Simulation summary

Within r²SCAN, Ag6Cd (space group R-3) is found to have a density of 10.13 g/cc, an energy above the lowest-energy combination of other phases of 41 meV/atom, a cohesive energy Ec of 2.60 eV per atom and a density of states at the Fermi energy of 0.28 per eV per atom.

Within r²SCAN, CdCuAgGeSe₄ (space group I4̄, #82) is found to have a density of 5.66 g/cc, an energy above the lowest-energy combination of other phases of 7 meV/atom and a cohesive energy Ec of 3.12 eV per atom.

Within r²SCAN+U, Mn₂VO₅ (manganese vanadium oxide) (space group C2/m, #12) is found to have a density of 3.68 g/cc and an energy above the lowest-energy combination of other phases of 25 meV/atom.

Within r²SCAN, NaClO4 (space group Pnma) is found to have a density of 2.66 g/cc, an energy above the lowest-energy combination of other phases of 103 meV/atom and a cohesive energy Ec of 2.88 eV per atom. Experimentally, NaClO4 (Cmcm) has a cohesive energy of 2.818 eV per atom. Experimentally, NaClO4 (orthorhombic, Cmcm) has a density of 2.48 g/cm³ (single crystal).

Within r²SCAN+rVV10, NaAgO (sodium silver oxide) (space group I4/mmm, #139) is found to have a density of 4.86 g/cc, an energy above the lowest-energy combination of other phases of -16 meV/atom and a cohesive energy Ec of 3.28 eV per atom.

the Hf-Sn compound Hf₅Sn₃ (space group P6₃/mcm, #193) was studied in r²SCAN, where its density equals 11.87 g/cc, its energy above the lowest-energy combination of other phases equals -24 meV/atom, its cohesive energy Ec equals 5.63 eV per atom and its density of states at the Fermi energy equals 0.45 per eV per atom.

GaSiAs (space group Imm2, #44) was studied in r²SCAN+rVV10, where its density equals 4.41 g/cc, its energy above the lowest-energy combination of other phases equals 58 meV/atom and its cohesive energy Ec equals 3.87 eV per atom.

Within r²SCAN, TaLiTeO₆ (space group P3̄1c, #163) is found to have a density of 7.23 g/cc, an energy above the lowest-energy combination of other phases of -15 meV/atom and a cohesive energy Ec of 5.27 eV per atom.

the Li-Y-Mg compound LiY₄Mg₃ (space group R3̄m, #166) was studied in r²SCAN, where its density equals 3.29 g/cc, its energy above the lowest-energy combination of other phases equals 40 meV/atom, its cohesive energy Ec equals 2.94 eV per atom and its density of states at the Fermi energy equals 1.19 per eV per atom.

Cu₂BeSnTe₄ (copper beryllium tin telluride) (space group I4̄2m, #121) was studied in r²SCAN, where its density equals 5.88 g/cc, its energy above the lowest-energy combination of other phases equals 23 meV/atom and its cohesive energy Ec equals 3.22 eV per atom.

Within HSE06+D3, In₈Se (indium selenide) (space group I4/mmm, #139) is found to have a density of 7.47 g/cc and an energy above the lowest-energy combination of other phases of 86 meV/atom.

GaAlTe3 (space group Cc) was studied in r²SCAN+rVV10, where its density equals 5.07 g/cc, its energy above the lowest-energy combination of other phases equals 2 meV/atom and its cohesive energy Ec equals 3.31 eV per atom.

Hf2Ti2C3 (space group R-3m) was studied in r²SCAN, where its density equals 8.93 g/cc, its energy above the lowest-energy combination of other phases equals 78 meV/atom, its cohesive energy Ec equals 7.32 eV per atom and its density of states at the Fermi energy equals 0.53 per eV per atom.

Nb₂Sb₂₄O₄₁ (space group P222, #16) was studied in r²SCAN, where its density equals 6.03 g/cc, its energy above the lowest-energy combination of other phases equals 103 meV/atom and its cohesive energy Ec equals 4.30 eV per atom.

Within r²SCAN, ZrNbAl6 (space group P4/mmm) is found to have a density of 4.33 g/cc, an energy above the lowest-energy combination of other phases of 22 meV/atom, a cohesive energy Ec of 4.69 eV per atom and a density of states at the Fermi energy of 0.22 per eV per atom.

TmMn6Sn6 (space group P6/mmm) was studied in r²SCAN, where its density equals 8.09 g/cc, its energy above the lowest-energy combination of other phases equals 0 meV/atom and its density of states at the Fermi energy equals 0.51 per eV per atom.